First-principles data

Within r²SCAN-D4//ωB97X-D3(BJ), the gas-phase dissociative electron attachment e⁻ + AlMe(acac) → Al(acac)⁻ + CH3 (acac: acetylacetonato) (remark: not checked against measurements) is found to have a 0 K thermochemical threshold energy of 1.21 eV.

Within DFT (PBEsol), Yb-doped tetragonal (P42/nmc) Hf0.5Zr0.5O2 with Yb on 12.5% of cation sites and compensating vacancies on 3.12% of O sites (fully relaxed Hf14Zr14Yb4O62 supercell, one special quasi-random structure) (remark: the same calculation in r2SCAN+rVV10 missed its lab check; the tetragonal cell is distorted, and is tetragonal only on average) is found to have an orientationally averaged static dielectric constant, clamped cell of 33.7, an ε_min^S (static, smallest principal value) of 24.8, an intermediate principal clamped static permittivity ε^S of 37.2 and a largest principal static relative permittivity ε^S of 39.1.